Computed values

compound  system  method  remark  result
Ru interstitial in amorphous SiOCN with an H content of 11%  lowest-energy site per supercell, averaged over supercells  DD-PBE0 on r2SCAN geometries  not checked against measurements; the glass is a bond-switching model  (3+/2+) level relative to the valence band maximum 0.41 eV; (0/−) level relative to the valence band maximum 4.52 eV
Fe on Mo's site in free-standing monolayer 2H-MoS2  -  dielectric-dependent range-separated hybrid r2SCAN  its spin or shape changed in this method; such values missed their lab check  (2+/+) level relative to the valence band maximum -0.04 eV; (2+/+) level's depth below the conduction band minimum 2.79 eV; vacuum-referenced (+2/+1) charge transition level -6.70 eV
Se on W's site in free-standing monolayer WSe2 (2H) under 2% biaxial compression  -  HSE06  such values missed their lab check  (+/0) level relative to the valence band maximum 0.20 eV; (+/0) level's depth below the conduction band minimum 1.95 eV; vacuum-referenced (+1/0) charge transition level -5.21 eV; (0/−) level relative to the valence band maximum 1.26 eV; (0/−) level's depth below the conduction band minimum 0.89 eV; vacuum-referenced (0/-1) charge transition level -4.14 eV
interstitial O in amorphous Ga-Zn oxide (Ga:Zn = 5:1)  at a site where it rests at charge 0 as a peroxide ion, with O bonded to Ga at 1.89 Å, and O bonded to Ga at 1.93 Å, Ga at 1.96 Å  HSE06  a learned potential made the glass; not checked against measurements, and a related check on crystals missed; one site in one model  (0/2−) level relative to the valence band maximum 2.01 eV